The reaction HfCp(OMe)3 → Hf(C5H5)(OMe)2* + OMe* (HfCp(OMe)3 = (cyclopentadienyl)trimethoxohafnium) at a full inhibitor layer of acetic acid (bound by AcOH → C2H3O2* + ½ H2; 6.7 per nm²), less one molecule per cell, on bare Cu(111) surface (A = 1.48 nm² per cell) was studied in r²SCAN+rVV10 (remark: the inhibitors move aside, over an unknown barrier), where its Bader atomic charge of the Cu atom taking part in the reaction, at the transition state equals 0.23 e, its Bader atomic charge of the Hf atom taking part in the reaction, at the transition state equals 2.60 e and its Bader atomic charge of the O atom taking part in the reaction, at the transition state equals -1.15 e.